Computed values

double half-Heusler Ti2FeNiSb2 [I-42d]
functional: HSE06
theoretical direct gap E_g^dir: 1.36 eV